Calculated properties

According to PBEsol, chalcopyrite zinc germanium diarsenide (+3.6% biaxial strain parallel to (110), zero out-of-plane strain) has a lowest optical phonon frequency at Γ (imaginary shown as negative) of 72.10 cm-1.

According to rVV10, Ca2Ge4AsP3 in Pm (under +4.5% shear between [010] and [001]) has a mean density of states in a window of roughly ±0.2 eV centred on EF of 0.064 states/eV per atom, an E_strain of 6.727 meV atom⁻¹ and a shear stress component of 2.123 GPa.

At the PET-OMAD-S (machine-learned potential) level, Ti8Mo2NiPt in I4/mmm ((100) plane strained biaxially by +1.5%) (remark: without LO-TO splitting) shows a highest-frequency Γ mode without LO–TO splitting of 273 cm-1.

According to PET-OMAD-S (machine-learned potential), CaMgGe in P63mc has a lowest optical phonon frequency at Γ (imaginary shown as negative) of 109.1 cm-1.

According to r2SCAN, AuGaSnS4 in I-4 (using the AgGaSnS4 cell parameters) (remark: doubtful) has a relative permittivity εr (electronic contribution, averaged over directions) of 7.353 and an isotropically averaged refractive index n(λ → ∞) of 2.712.

According to SevenNet-l3i5 (machine-learned potential), Zn2Hg3Te5 in I-4m2 has an isotropic shear modulus μ (Hill approximation) of 14.39 GPa, a Hill Young's modulus EH of 38.22 GPa, an elastic modulus C11 of 61.42 GPa, an elastic modulus C12 of 18.06 GPa, an elastic modulus C13 of 31.72 GPa and an elastic modulus C33 of 48.33 GPa.

According to PET-MAD-S 1.6 (machine-learned potential), Al5P4Sb in R3m (using the Al5As4Sb cell parameters) has a lowest optical phonon frequency at Γ (imaginary shown as negative) of 56.07 cm-1.

According to PBEsol, In4Ga3Sb2As5 in R3m has an elastic modulus C44 of 25.41 GPa, a ν (Hill average) of 0.280, an empirical Vickers hardness estimate of 4.309 GPa, a vL (polycrystal) of 4.105 km s⁻¹, a polycrystalline transverse sound velocity of 2.268 km s⁻¹ and a Debye temperature from elastic wave velocities of 249.2 K.